Computed values

* Ni$_{2}$PtCo$_{3}$, (100) thin film, about 11 Å thick (on the ordered crystal's own axes): HSE06 hybrid DFT computed band gap 0.00 eV
* tetragonal Ag$_{2}$MgGeTe$_{4}$(100) (space group I$\bar{4}$2m, tetragonal), 15.8 Å film: HSE06 hybrid DFT ionization energy 6.04 eV
* tetragonal SnCuCa (space group P4/nmm, tetragonal), Co substitutional on Cu ($\mathrm{Co_{Cu}}$), 1 in 8: MACE-MPA-0 (machine-learned potential) substitution energy 0.51 eV
* hexagonal Sn$_{2}$Al$_{3}$FeY$_{3}$(10$\bar{1}$0) (space group P$\bar{6}$2m, hexagonal), 18.6 Å film: HSEsol work function 3.36 eV